Computed values

We ran rigid-ion Morse (force field) on orthorhombic BaSrZr2O6 (Amm2) (remark: doubtful) and found that its modulus of rigidity (Hill average) is 96.73 GPa, its VRH Young's modulus is 241.5 GPa, its max. Γ phonon freq. (computed cell) is 896.0 cm-1, its Poisson's ratio ν_H in the Hill approximation is 0.248, its longitudinal acoustic velocity (polycrystalline average) is 7.096 km s⁻¹ and its transverse elastic wave velocity in the polycrystal is 4.106 km s⁻¹.
We ran r2SCAN on B3 ZnO and found that its modulus of rigidity (Hill average) is 41.06 GPa, its VRH Young's modulus is 112.9 GPa, its c11 is 176.4 GPa, its c12 is 137.1 GPa and its c44 is 66.94 GPa. In the lab, ZnO (P63mc) shows a Young's modulus of 125 GPa (polycrystal, 298 K). In the lab, ZnO (zincite, P63mc) shows a shear modulus of 44.2 GPa (polycrystal, 298 K, 99% dense, ultrasonic interferometry).
When monoclinic Sn3S5Se (Cm) is calculated with PET-MAD-S 1.6+D3(BJ) (machine-learned potential), the modulus of rigidity (Hill average) is 21.54 GPa and the VRH Young's modulus is 54.56 GPa.
When rhombohedral HgSnCO (R3m) is calculated with SevenNet-0 (machine-learned potential), the modulus of rigidity (Hill average) is 39.85 GPa, the VRH Young's modulus is 106.6 GPa, the c11 is 177.6 GPa, the c12 is 86.32 GPa, the c13 is 69.00 GPa and the c33 is 179.2 GPa.
We ran PET-OMat-S (machine-learned potential) on tetragonal ZrMn4Al8 (I4/mmm) and found that its modulus of rigidity (Hill average) is 84.36 GPa, its VRH Young's modulus is 206.4 GPa, its c11 is 282.7 GPa, its c12 is 44.38 GPa, its c13 is 63.46 GPa and its c33 is 215.2 GPa.
We ran MACE-MPA-0 (machine-learned potential) on cubic Li4Mg4As3P (P-43m) and found that its modulus of rigidity (Hill average) is 34.81 GPa, its VRH Young's modulus is 86.64 GPa, its max. Γ phonon freq. (computed cell) is 368.2 cm-1, its LiMgP–LiMgAs mixing energy (F-43m endmembers as reference) is 7.789 meV per atom, its Poisson's ratio ν_H in the Hill approximation is 0.244 and its longitudinal acoustic velocity (polycrystalline average) is 6.175 km s⁻¹.
When galena (PbS) (Fm-3m) is calculated with PBE, the modulus of rigidity (Hill average) is 30.35 GPa, the VRH Young's modulus is 76.51 GPa, the c11 is 126.0 GPa, the c12 is 16.94 GPa, the c44 is 20.06 GPa and the Poisson's ratio ν_H in the Hill approximation is 0.261. Experiment gives it a shear modulus of 32.6 GPa (galena, isotropic mean value for mineral), a Young's modulus of 68.95 GPa (polycrystal, PECS sintered, resonant ultrasound spectroscopy), a C11 of 124 GPa (galena, 298 K), a C12 of 29.8 GPa (cubic), a C44 of 25 GPa (single crystal) and a Poisson's ratio of 0.27 (polycrystal).
We ran PET-OMAD-S (machine-learned potential) on Zr2TiN3 (Immm) and found that its modulus of rigidity (Hill average) is 131.6 GPa, its VRH Young's modulus is 334.1 GPa, its max. Γ phonon freq. (computed cell) is 569.6 cm-1, its ZrN–TiN mixing energy (Fm-3m endmembers as reference) is 50.69 meV per atom, its Poisson's ratio ν_H in the Hill approximation is 0.269 and its longitudinal acoustic velocity (polycrystalline average) is 7.807 km s⁻¹.
When tetragonal TiNiSi2 (P4/mmm) is calculated with PET-OMat-S (machine-learned potential), the modulus of rigidity (Hill average) is 51.48 GPa, the VRH Young's modulus is 138.0 GPa, the c11 is 188.1 GPa, the c12 is 138.7 GPa, the c13 is 107.6 GPa and the c33 is 214.1 GPa.
We ran PET-OMAD-S (machine-learned potential) on Cd2HgZn2Se5 (Cm) and found that its modulus of rigidity (Hill average) is 19.12 GPa, its VRH Young's modulus is 51.39 GPa and its max. Γ phonon freq. (computed cell) is 212.0 cm-1.
We ran PET-MAD-S 1.6 (machine-learned potential) on orthorhombic In4GaP5 (Imm2) and found that its modulus of rigidity (Hill average) is 33.95 GPa and its VRH Young's modulus is 87.04 GPa.
When cubic Hg4TeSe3 (P-43m) is calculated with SevenNet-l3i5 (machine-learned potential), the modulus of rigidity (Hill average) is 11.91 GPa, the VRH Young's modulus is 32.57 GPa, the max. Γ phonon freq. (computed cell) is 153.9 cm-1, the HgTe–HgSe mixing energy (F-43m endmembers as reference) is 10.91 meV per atom, the Poisson's ratio ν_H in the Hill approximation is 0.367 and the longitudinal acoustic velocity (polycrystalline average) is 2.756 km s⁻¹.